Calculations on the etch step (*O)2SiF2 + Cl2(g) → (*O)SiClF2 + *OCl (Cl2 breaking the Si-O back bond; once the site has reacted with 1 HF) on OH-terminated amorphous SiO2 (4.1 OH nm⁻²) (cleavage of the 1.60 Å bond of the Si initially coordinated by F at 1.57 and 1.58 Å and O at 1.60 and 1.61 Å, cell area 1.45 nm²) with transition-state theory on rev-vdW-DF2//r2SCAN+rVV10 (remark: r2SCAN+rVV10 missed its lab check on barriers; a higher saddle may lie on the way; a lower path may exist; a spin crossing wasn't calculated; one patch of a glass that a learned potential made; one site of one small amorphous model; the surface is metastable, as it has a lower form) yield a base-10 logarithm of the reaction rate in s⁻¹ per unoccupied site, starting from the gaseous reactant at 1 Torr and 25 °C of -42.6, a base-10 logarithm of the reaction rate in s⁻¹ per unoccupied site, starting from the gaseous reactant at 1 Torr and 250 °C of -23.4, a base-10 logarithm of the reaction rate in s⁻¹ per unoccupied site, starting from the gaseous reactant at 1 Torr and 600 °C of -13.0, a log₁₀ of the surface reaction rate constant k (s⁻¹) from the adsorbed state at 25 °C of -39.7, a log₁₀ of the surface reaction rate constant k (s⁻¹) from the adsorbed state at 250 °C of -17.5 and a log₁₀ of the surface reaction rate constant k (s⁻¹) from the adsorbed state at 600 °C of -5.6.